Calculated properties

Crystal; System; Functional; Remark; Result
β-Si3N4; titanium–hydrogen complex (Ti(Si)–H(i)), charge 0, spin 1/2, about Cs symmetry, nucleus: Si with 4 N at 1.67 to 1.78 Å, 2.81 Å from the atom with the most spin; PBEsol on HSE06 geometries; the isotropic part lacks core polarization; "isotropic HFCC of ²⁹Si -45.2 MHz; axial component b of the ²⁹Si hyperfine tensor (A∥ = a + 2b) -1.01 MHz"
Li-doped wurtzite Zn0.67Mg0.33O with 8.33% cation substitution and compensating O vacancies on 4.17% of O sites; σ = 0, single SQS configuration, Zn28Mg16Li4O46; HSE06 hybrid DFT; not checked against measurements; open-circuit LA velocity along c, v_L^D 6.65 km/s
a-HfO2 with an OH site density of 6.7 sites/nm²; reaction O-H* + AlMe2(OiPr) → O-AlMe(OiPr)* + CH4 (AlMe2(OiPr) = isopropoxodimethylaluminium), A = 1.19 nm² per cell; ωB97M-V//r²SCAN+rVV10; "r2SCAN+rVV10 missed its lab check on barriers; includes a rearrangement of the surface; one patch of a glass that a learned potential made"; surface reaction barrier starting from the adsorbed state 1.23 eV
gaseous RuO2Br2; name: dibromodioxoruthenium; r²SCAN-D4//ωB97X-D3(BJ); not checked against measurements; "vertical IP 9.53 eV; AIE 9.39 eV; electron affinity (vertical) 2.70 eV; EA_adiab 3.26 eV; VDE (anion) 3.31 eV"
breakdown of WO(OH) already adsorbed on tungsten (110) into WO* and OH*; -; harmonic transition-state theory on rev-vdW-DF2; this method missed its lab check on barriers; "log₁₀ of the forward rate constant k_f (s⁻¹) at 200 °C 1.2; log₁₀ of the forward rate constant k_f (s⁻¹) at 300 °C 3.2; log₁₀ of the forward rate constant k_f (s⁻¹) at 400 °C 4.6; log10 of the reverse rate coefficient in s⁻¹ per surface site at 300 °C, for unit coverages of the reacting species 9.9"
wurtzite ZnO; nitrogen–nitrogen complex (N(O)–N(O)), lowest-energy configuration for each charge state; HSEsol; not checked against measurements; "trace of the relaxation volume tensor for q = -1, E_F at the VBM 0.6 Å^3; relaxation volume for q = -1, E_F at the CBM -1.7 Å^3; ∂E^f/∂ε_biax, (001) plane, tensile ε > 0, q = -1, E_F = VBM -24 meV/%; strain sensitivity of the defect formation energy under [100] uniaxial tensile stress, signed minimum over orientations (q = -1, Fermi level at VBM) -12 meV/%; formation energy change per unit tensile strain under [100] uniaxial stress, highest value over orientations, q = -1, E_F at the valence band maximum -4 meV/%"
clean Mo(110); "reaction MoO2Br2 → MoO2Br* + Br* at a full inhibitor layer of acetic acid (bound by AcOH → C2H3O* + O* + ½ H2; 3.9 per nm²), less one molecule per cell,, A = 1.54 nm² per cell"; r²SCAN+rVV10; an unconfirmed saddle; partial charge of the reacting Br atom at the transition state from Bader analysis -0.53 e
Al(CH2CHCH2)I2* → Al(CH2CHCH2)I* + I* on Al/Rh-terminated RhAl(110); -; rev-vdW-DF2; -; "Al–I distance in the transition state, breaking bond 3.17 Å; ν‡ (magnitude of the imaginary frequency, fixed slab) 10 cm-1; q_Bader(ads) at the TS 0.28 e; ZPE correction to E_a,fwd -0.01 eV"